Compound  Theory  Remark  Result
bilayer NbS2Br2  r²SCAN+rVV10  this method failed a lab check: normal stiffness  perpendicular interlayer spring constant per unit area (k_⊥) 42.5 GPa/nm
2L-SnS  r²SCAN+rVV10  this method failed a lab check: normal stiffness  perpendicular interlayer spring constant per unit area (k_⊥) 86.8 GPa/nm
bilayer Bi2S3  r²SCAN+rVV10  -  perpendicular interlayer spring constant per unit area (k_⊥) 39.4 GPa/nm; tangential stiffness 16.4 GPa/nm; spacing between the closest atomic planes of the two layers 2.789 Å
2L-VC4O4F(H2O)2  r²SCAN+rVV10  this method failed a lab check: normal stiffness  perpendicular interlayer spring constant per unit area (k_⊥) 114.8 GPa/nm
2L-Pd5AlI2  r²SCAN+rVV10  this method failed a lab check: normal stiffness  perpendicular interlayer spring constant per unit area (k_⊥) 47.8 GPa/nm
2L-Ta3IrSe8  r²SCAN+rVV10  -  perpendicular interlayer spring constant per unit area (k_⊥) 59.0 GPa/nm; tangential stiffness 19.1 GPa/nm; spacing between the closest atomic planes of the two layers 2.764 Å
2L-SrB2Se6  r²SCAN+rVV10  -  perpendicular interlayer spring constant per unit area (k_⊥) 123.3 GPa/nm; tangential stiffness 14.3 GPa/nm; spacing between the closest atomic planes of the two layers 2.162 Å
2L-Pb3As2Te6  r²SCAN+rVV10  -  perpendicular interlayer spring constant per unit area (k_⊥) 26.7 GPa/nm; tangential stiffness 17.3 GPa/nm; spacing between the closest atomic planes of the two layers 2.711 Å
2L-MnSiTe3  r²SCAN+rVV10  -  perpendicular interlayer spring constant per unit area (k_⊥) 41.4 GPa/nm; tangential stiffness 6.7 GPa/nm; spacing between the closest atomic planes of the two layers 3.374 Å
bilayer NbCoTe4  r²SCAN+rVV10  -  perpendicular interlayer spring constant per unit area (k_⊥) 55.5 GPa/nm; tangential stiffness 20.0 GPa/nm; spacing between the closest atomic planes of the two layers 2.917 Å
bilayer CuTe2Cl  r²SCAN+rVV10  this method failed a lab check: normal stiffness  perpendicular interlayer spring constant per unit area (k_⊥) 59.8 GPa/nm
2L-CrSbS4  r²SCAN+rVV10  -  perpendicular interlayer spring constant per unit area (k_⊥) 49.0 GPa/nm; tangential stiffness 17.7 GPa/nm; spacing between the closest atomic planes of the two layers 2.931 Å
2L-TaCoTe2  r²SCAN+rVV10  -  perpendicular interlayer spring constant per unit area (k_⊥) 61.6 GPa/nm; tangential stiffness 14.2 GPa/nm; spacing between the closest atomic planes of the two layers 2.757 Å
2L-CrSe2  r²SCAN+rVV10  -  perpendicular interlayer spring constant per unit area (k_⊥) 77.6 GPa/nm; tangential stiffness 32.3 GPa/nm; spacing between the closest atomic planes of the two layers 2.831 Å
2L-VF4  r²SCAN+rVV10  this method failed a lab check: normal stiffness  perpendicular interlayer spring constant per unit area (k_⊥) 80.4 GPa/nm
2L-CoSb2O3Br2  r²SCAN+rVV10  this method failed a lab check: normal stiffness  perpendicular interlayer spring constant per unit area (k_⊥) 41.3 GPa/nm